Simulation summary

Q: What does r2SCAN meta-GGA give for ZnHg2K3F9 in P-3m1, #164?
A: The splitting of the top two valence bands is 0.00 eV.

Q: What does r2SCAN meta-GGA give for BiSr2Tl3O8 in R3m, #160?
A: The splitting of the top two valence bands is 0.45 eV.

Task: estimate the r2SCAN+U result for Sr4CoNbO8 in Cmmm.
Answer: splitting of the top two valence bands 0.03 eV

Q: What does r2SCAN+rVV10 give for RbLiAl2Cl8 in R-3?
A: The splitting of the top two valence bands is 0.00 eV.

Q: What does r2SCAN meta-GGA give for CaKAsO4 in Cmcm, #63?
A: The splitting of the top two valence bands is 0.00 eV.

Q: What does r2SCAN+rVV10 give for CeLiKS3 in P21/m, #11?
A: The splitting of the top two valence bands is 0.13 eV.

Q: What does r2SCAN+rVV10 give for C12H34Cl2N4O2P2Pt in P-1, #2?
A: The splitting of the top two valence bands is 0.00 eV.

Q: What does r2SCAN+rVV10 give for C3H6O2 in Pnma, #62?
A: The splitting of the top two valence bands is 0.00 eV.

Task: estimate the r2SCAN+rVV10 result for AuRb3I2 in Immm, #71.
Answer: splitting of the top two valence bands 0.61 eV

Q: What does r2SCAN meta-GGA give for Sn2PbBa3O9 in P-3m1, #164?
A: The splitting of the top two valence bands is 0.00 eV.

Q: What does r2SCAN+rVV10 give for SnCa2Se3 in Immm, #71?
A: The splitting of the top two valence bands is 1.67 eV.

Q: What does r2SCAN meta-GGA give for VNbSrO6 in P3, #143?
A: The splitting of the top two valence bands is 0.01 eV.

Q: What does r2SCAN+rVV10 give for Ca5Sb3F in I4/mcm, #140?
A: The splitting of the top two valence bands is 0.00 eV.

Q: What does r2SCAN+rVV10 give for BiK2Cs4P in P-6m2, #187?
A: The splitting of the top two valence bands is 0.04 eV.

Q: What does r2SCAN meta-GGA give for AgH3C5O3S in P-1, #2?
A: The splitting of the top two valence bands is 0.27 eV.

Task: estimate the r2SCAN meta-GGA result for MgWO4 in C2/c.
Answer: splitting of the top two valence bands 0.03 eV

Task: estimate the r2SCAN+rVV10 result for BiLi2K in Pmmn, #59.
Answer: splitting of the top two valence bands 0.46 eV

Task: estimate the r2SCAN meta-GGA result for WScN3 in P21/m, #11.
Answer: splitting of the top two valence bands 0.13 eV

Task: estimate the r2SCAN meta-GGA result for ZnBeSe2 in Pmn21.
Answer: splitting of the top two valence bands 0.09 eV

Q: What does r2SCAN meta-GGA give for Cu2SrS2 in I4/mmm, #139?
A: The splitting of the top two valence bands is 0.00 eV.

Q: What does r2SCAN meta-GGA give for Zn2SrP2 in P-3m1, #164?
A: The splitting of the top two valence bands is 0.00 eV.

Task: estimate the r2SCAN+rVV10 result for Ba3AlAs3 in Cmce.
Answer: splitting of the top two valence bands 0.00 eV

Task: estimate the r2SCAN meta-GGA result for Hg3OCl4 in P213, #198.
Answer: splitting of the top two valence bands 0.00 eV

Task: estimate the r2SCAN meta-GGA result for AlLiCs2H6 in P-3m1, #164.
Answer: splitting of the top two valence bands 0.00 eV

Task: estimate the r2SCAN meta-GGA result for Ag8SiS6 in Pmn21.
Answer: splitting of the top two valence bands 0.03 eV

Task: estimate the r2SCAN+rVV10 result for C4H10ClN in Pnma, #62.
Answer: splitting of the top two valence bands 0.00 eV

Task: estimate the r2SCAN+rVV10 result for C5H6N2O2 in Ibam.
Answer: splitting of the top two valence bands 0.02 eV

Task: estimate the r2SCAN+rVV10 result for Au2SrSiSe4 in I222, #23.
Answer: splitting of the top two valence bands 0.90 eV

Task: estimate the r2SCAN+rVV10 result for C12H17NS in P21, #4.
Answer: splitting of the top two valence bands 0.00 eV

Task: estimate the r2SCAN meta-GGA result for V2CdCeO8 in I-4m2, #119.
Answer: splitting of the top two valence bands 0.11 eV

Task: estimate the r2SCAN+rVV10 result for CeRbBr5 in C2/c, #15.
Answer: splitting of the top two valence bands 0.00 eV

Task: estimate the r2SCAN+rVV10 result for Au3TaTe4 in P-43m.
Answer: splitting of the top two valence bands 0.00 eV